Computed values

Compound & System & Functional & Remark & Result \\
\hline
rutile titanium(IV) oxide & Re incorporated on the Ti sublattice, charge 0, spin 3/2, about D2h symmetry, nucleus: Ti with 6 O at 1.93 to 1.99 Å, 3.57 Å from the atom with the most spin, mean of 4 alike & r²SCAN on HSE06 geometries & - & net spin within the atom's Voronoi cell 0.039 electrons \\
amorphous indium gallium zinc oxide with an atomic ratio of In:Ga:Zn = 3:1:2 & O atom (bonded to 3 In and 1 Zn; 2.99 Å from the defect) at an O vacancy with one H 2.3 Å away (charge -1; as H on metal; the missing O was bonded to 3 In and 1 Ga; the metals nearest to the vacant site are Ga at 1.8 Å, In at 2.1 Å, In at 2.3 Å, In at 2.7 Å and Zn at 3.0 Å) & DFT (r2SCAN) & not checked against measurements; a learned potential made the glass; the structure isn't a minimum in HSE06; it may ionize in a larger cell; metals trap two of the electrons, and in HSE06 such forms are almost never as stable as charge +1; without the cell's charged background, about 0.2 eV higher per unit of positive charge; with the core hole its sign may differ & initial-state O 1s core-level shift (CLS) from the mean O binding energy in the defect-free film 0.00 eV; change in the atom's initial-state O 1s binding energy on introducing the defect 0.01 eV \\
polar Pca2₁ Hf₀.₅Zr₀.₅O₂ with cation-site fractions of 3.12% Ca and 6.25% Ta & stress-free, one quasi-random Zr15Hf14Ta2CaO64 cell, uniform polarization reversal with the polar and spacer layers swapping roles & HSE06 on r²SCAN+rVV10 geometries & another path to the same state is lower & computed E_gap (at the transition state) 5.80 eV \\
the second transition state in the aqueous oxidation of the Si-Si bond of SiH2(SiH3)-SiH3 (a cluster model of silicon) by H2O2 & 1 further explicit water, etchant at 1 mol/L, multistep oxidation; at this point: Si-O forms, Si-Si breaks and O-O breaks & ωB97M-V/SMD//B3LYP-D4 & - & Si(central)–Si(leaving) Wiberg index 0.88; q_IAO(central Si) 0.17 e; IAO partial charge of the leaving silicon atom 0.56 e; Si-O WBO (bond being formed) 0.09 \\
aqueous cleavage of the Si-Si bond of SiH(OSiH3)2-SiH3 (a cluster model of silicon's native oxide) by water (helped by NH3) & 3 further explicit waters, etchant at 1 mol/L, an alternative to the lowest path found, associative path & r²SCAN-D4/SMD//B3LYP-D4 & this method missed its lab check & Gibbs energy of activation at 25 °C taken as the largest increase from the reactants or any preceding minimum 49.4 kJ mol⁻¹ \\
amorphous InGaZnO₄ with 6.9 OH/nm² & band of the bend of OH bonded to Ga and In (mixed with the bend of OH bonded to two Zn; the 3rd highest in wavenumber of 4 such; one mode per cell) at the reacting site after the step O-H* + WF6 → O-WF5* + HF, 1.2 nm² cell & DFT-PBEsol & not checked against measurements; one small patch, and a learned potential made the glass; the product may have lower forms & IR band intensity per simulation cell (electric field along the surface normal) 1.3 km/mol \\
exchange reaction SiH₂(OCH₃)₂(g) + BH₃(g) → SiH₃OCH₃(g) + BH₂OCH₃(g) & - & PW6B95-D3(BJ)//ωB97X-D3(BJ) & not checked against measurements & ΔHr(T = 298 K) -48.0 kJ mol⁻¹ \\
H diffusion along the coincidence interface of Ir(111) with TiN(001) & matched at 16:11 surface cells, rotated by 4.3°, TiN strained by 3.6% and 0.3% & DFT (r2SCAN) & this method missed its lab check; an idealized interface & solute segregation energy from the preferred site in bulk iridium (negative for binding) -0.83 eV \\
Ge(111) terminated with 1 ML Cl (one per top Ge atom) and carrying an extra 3.2 Cl/nm² & reaction Cl(g) → Cl(surface), 1.25 nm² cell & rev-vdW-DF2//r²SCAN+rVV10 & r2SCAN+rVV10 missed its lab check on metals; a rebuilt layer, which a real surface needn't reach & mean energy of reaction for building up this coverage from zero -2.25 eV \\
hexagonal boron nitride & B antisite on the N site, at the measured lattice, charge +1, spin 1/2, about C1 symmetry, nucleus: B with 3 B at 1.69 to 1.83 Å and 1 N at 1.77 Å, part of the defect and with the most spin & r²SCAN on HSE06 geometries & the state is in doubt & ¹¹B quadrupolar coupling constant CQ -3.44 MHz; net spin within the atom's Voronoi cell 0.378 electrons \\
amorphous ternary oxide containing indium and zinc in a mole ratio of 2 to 1 & O atom (of a hydroxyl; neighbours In at 2.21 Å (which has 6 O), In at 2.30 Å (5 O), In at 2.37 Å (6 O); H at 0.970 Å; 0.97 Å from the defect) at interstitial H (charge +1; as a hydroxyl; nearest metals In at 2.6 Å, In at 2.6 Å, In at 2.9 Å, In at 3.4 Å and In at 3.5 Å) & DFT (r2SCAN) & such values missed their lab check; a learned potential made the glass & oxygen-17 quadrupolar coupling C_Q -6.05 MHz; EFG asymmetry parameter η 0.77 \\
amorphous indium gallium zinc oxide with an atomic ratio of In:Ga:Zn = 2:1:3 & In atom (bonded to 5 O; 3.81 Å from the defect) at interstitial H (charge -1; as H on metal; nearest metals Zn at 1.6 Å, In at 1.9 Å, In at 3.1 Å, In at 3.3 Å and Zn at 3.5 Å) & LAK on r²SCAN geometries & such values missed their lab check, which had only other elements; a learned potential made the glass; usually not the lowest form at this charge & QCC C_Q for In-115 205 MHz \\